Calculated properties

r²SCAN+rVV10 run on amorphous HfO2 with 6.7 OH per nm², Sn atom (bonded to 4 Cl, and to 2 O of the surface) of intact adsorbed SnCl4, coverage 0.84 per nm² (remark: one small patch, and a learned potential made the glass) finished: shortest bond length Sn-Cl = 2.36 Å, longest bond length Sn-Cl = 2.49 Å, shortest bond length Sn-O (to the surface) = 2.11 Å, longest bond length Sn-O (to the surface) = 2.13 Å, height above the adsorbate-free surface's top heavy atom = 0.4 Å